Calculated properties

| Formula | Symmetry | System | Method | Remark | Result |
|---|---|---|---|---|---|
| hexagonal Mo3ReS8 | P-6m2, No. 187 | +3% biaxial strain in the (0001) plane | DFT-PBE | doubtful | average DOS within approximately ±0.4 eV of the Fermi level 0.258 states/eV per atom; spin polarisation in the vicinity of the Fermi level 11.99 % |
| orthorhombic Ta3CN2 | Amm2, No. 38 | - | DFT-PBE | - | average DOS within approximately ±0.4 eV of the Fermi level 0.226 states/eV per atom |
| cubic ThB12 | Fm-3m, No. 225 | at 10 GPa | r²SCAN+rVV10 | - | average DOS within approximately ±0.4 eV of the Fermi level 0.118 states/eV per atom |
| trigonal ordered Ta0.5Nb0.5SSe | P3m1, No. 156 | - | r²SCAN+D3(BJ) | doubtful | average DOS within approximately ±0.4 eV of the Fermi level 0.644 states/eV per atom |
| orthorhombic TiV2NbO8 | Cmmm, No. 65 | +2.4% biaxial strain in the (100) plane | DFT (r2SCAN) | - | average DOS within approximately ±0.4 eV of the Fermi level 0.327 states/eV per atom; spin polarisation in the vicinity of the Fermi level 99.77 %; highest spin moment of any atom 1.173 Bohr magnetons; average in-plane stress (σxx + σyy)/2 (tensile > 0) 12.86 GPa |
| trigonal AlB2N3 | P3m1, No. 156 | - | DFT (LDA) | - | average DOS within approximately ±0.4 eV of the Fermi level 0.196 states/eV per atom |
| monoclinic Ti5S8 | C2/m, No. 12 | +1.2% biaxial strain in the (001) plane | revPBE | - | average DOS within approximately ±0.4 eV of the Fermi level 0.605 states/eV per atom |
| orthorhombic TiC | Immm, No. 71 | on the lattice of TiB | PW91 | - | average DOS within approximately ±0.4 eV of the Fermi level 0.170 states/eV per atom |
| hexagonal BaScIr6Si4 | P6/mmm, No. 191 | at 6 GPa | DFT-PBEsol | doubtful | average DOS within approximately ±0.4 eV of the Fermi level 0.330 states/eV per atom |
| Ti3Ta3Ru4Cu2 | P-3m1 | +2.4% biaxial strain in the (0001) plane | r²SCAN+rVV10 | doubtful: the average over energy may be far from the value at the Fermi level itself, and can even change the other way | average DOS within approximately ±0.4 eV of the Fermi level 0.544 states/eV per atom |
| rhombohedral MgRh4O8 | R3m, No. 160 | - | WC | - | average DOS within approximately ±0.4 eV of the Fermi level 0.603 states/eV per atom |
| orthorhombic Cu2ZnPbS4 | Pmn2_1, No. 31 | - | SCAN | - | average DOS within approximately ±0.4 eV of the Fermi level 0.386 states/eV per atom |